Calculated properties

Cu (copper), (111) film, around 10 angstroms thick, outermost copper swapped out for nickel
functional: DFT-r2SCAN
average DOS within approximately ±0.2 eV of the Fermi level: 0.732 states/eV per atom
near-EF spin polarization: -56.86 %
highest spin moment of any atom: 0.797 μ_B

NiAs-type VP (P63/mmc)
functional: LDA (VWN)
average DOS within approximately ±0.2 eV of the Fermi level: 0.656 states/eV per atom
mean Fermi speed: 2.351 10⁵ m/s

Ir2Pd2GeSi (P3m1)
functional: DFT (LDA)
average DOS within approximately ±0.2 eV of the Fermi level: 0.530 states/eV per atom

Ni3Fe, (111) film, about 10 Å thick
functional: revPBE
average DOS within approximately ±0.2 eV of the Fermi level: 0.815 states/eV per atom
near-EF spin polarization: -65.64 %
highest spin moment of any atom: 3.076 μ_B

Pt2Si3 (P63/mmc), (0001) face, film 12.1 angstroms in thickness
functional: DFT-PBEsol
average DOS within approximately ±0.2 eV of the Fermi level: 0.304 states/eV per atom

ZrN (zirconium nitride) (P63/mmc), (10-10) face, film 5.5 angstroms in thickness
functional: DFT-PBE
average DOS within approximately ±0.2 eV of the Fermi level: 0.239 states/eV per atom

rock-salt ScP (Fm-3m)
functional: DFT-PBEsol
average DOS within approximately ±0.2 eV of the Fermi level: 0.132 states/eV per atom

HfTaC2 (R-3m), (10-10) face, film 5.5 angstroms in thickness
functional: DFT-PBEsol
average DOS within approximately ±0.2 eV of the Fermi level: 0.554 states/eV per atom

VMoPt4 (C2/m), (100) face, film 16.8 angstroms in thickness
functional: DFT (LDA)
average DOS within approximately ±0.2 eV of the Fermi level: 0.950 states/eV per atom

δ′-LiAl3 (Pm-3m)
functional: PBE+D2
average DOS within approximately ±0.2 eV of the Fermi level: 0.311 states/eV per atom
mean Fermi speed: 12.02 10⁵ m/s

Au2Al, (001) film, around 9 angstroms thick, outermost gold swapped out for gallium
functional: DFT-PBEsol
average DOS within approximately ±0.2 eV of the Fermi level: 0.330 states/eV per atom

Nb3Mo4 (C2/m), (001) face, film 14.2 angstroms in thickness
functional: DFT (LDA)
average DOS within approximately ±0.2 eV of the Fermi level: 0.786 states/eV per atom

TaW2Mo2 (C2/m), (100) face, film 6.5 angstroms in thickness
functional: DFT (LDA)
average DOS within approximately ±0.2 eV of the Fermi level: 0.947 states/eV per atom

In (indium) (Fm-3m), (311) face, film 10.1 angstroms in thickness
functional: DFT (LDA)
remark: doubtful
average DOS within approximately ±0.2 eV of the Fermi level: 0.558 states/eV per atom

B2 FeRh (Pm-3m)
functional: DFT-PBEsol
average DOS within approximately ±0.2 eV of the Fermi level: 1.022 states/eV per atom
mean Fermi speed: 3.066 10⁵ m/s
near-EF spin polarization: -74.82 %
highest spin moment of any atom: 3.117 μ_B
expt.: ordered moment = 3.3 μB (CsCl type, for Fe, antiferromagnetic phase, neutron diffraction)

rutile vanadium dioxide (P42/mnm), (001) face, film 4.3 angstroms in thickness
functional: DFT-PBE
average DOS within approximately ±0.2 eV of the Fermi level: 0.360 states/eV per atom
near-EF spin polarization: 98.27 %
highest spin moment of any atom: 0.821 μ_B

TaNbAl6 (C2/m), (010) surface, 3.8 Å film
functional: DFT-r2SCAN
average DOS within approximately ±0.2 eV of the Fermi level: 0.717 states/eV per atom

IrPtO4 (Cmmm), (100) surface, 12.9 Å film
functional: DFT-PBE
average DOS within approximately ±0.2 eV of the Fermi level: 0.746 states/eV per atom

W2Ta (P-3m1), (10-10) surface, 15.8 Å film
functional: DFT-PBE
average DOS within approximately ±0.2 eV of the Fermi level: 0.704 states/eV per atom

RbMoRuAs2 (I-4m2), (100) face, film 7.8 angstroms in thickness
functional: DFT-PBEsol
average DOS within approximately ±0.2 eV of the Fermi level: 1.031 states/eV per atom

CdAg (P-6m2), (11-20) face, film 9.0 angstroms in thickness
functional: PBE+D3
remark: doubtful
average DOS within approximately ±0.2 eV of the Fermi level: 0.330 states/eV per atom

fcc Ir (Fm-3m)
functional: PBE+rVV10L
average DOS within approximately ±0.2 eV of the Fermi level: 0.893 states/eV per atom
mean Fermi speed: 8.053 10⁵ m/s

TiTaSiGe (Cm), (010) face, film 7.1 angstroms in thickness
functional: DFT-PBE
average DOS within approximately ±0.2 eV of the Fermi level: 0.812 states/eV per atom

PdBiSb (P-1), (110) surface, 9.4 Å film
functional: AM05
average DOS within approximately ±0.2 eV of the Fermi level: 0.513 states/eV per atom

CoNiGe2 (Pmc21)
functional: DFT (LDA)
average DOS within approximately ±0.2 eV of the Fermi level: 0.386 states/eV per atom

ZrMoN2 (P-6m2)
functional: revPBE
average DOS within approximately ±0.2 eV of the Fermi level: 0.420 states/eV per atom
mean Fermi speed: 4.516 10⁵ m/s

Co2NiSi6 (I4/mmm), (100) surface, 3.8 Å film
functional: DFT-PBE
average DOS within approximately ±0.2 eV of the Fermi level: 0.516 states/eV per atom

MnCoB4 (Pmm2), (110) face, film 9.4 angstroms in thickness
functional: DFT-r2SCAN
average DOS within approximately ±0.2 eV of the Fermi level: 0.347 states/eV per atom

W3Mo2 (Fmmm), (010) surface, 6.8 Å film
functional: DFT-r2SCAN
average DOS within approximately ±0.2 eV of the Fermi level: 0.854 states/eV per atom

Fe, (110) film, about 10 Å thick
functional: WC
average DOS within approximately ±0.2 eV of the Fermi level: 1.167 states/eV per atom
near-EF spin polarization: 15.25 %
highest spin moment of any atom: 2.521 μ_B

Co3Ru (P63/mmc)
functional: DFT-PBEsol
average DOS within approximately ±0.2 eV of the Fermi level: 1.366 states/eV per atom
near-EF spin polarization: 24.55 %
highest spin moment of any atom: 1.053 μ_B

MnPd2Li (Fm-3m), (110) face, film 6.4 angstroms in thickness
functional: DFT-r2SCAN
remark: doubtful
average DOS within approximately ±0.2 eV of the Fermi level: 0.340 states/eV per atom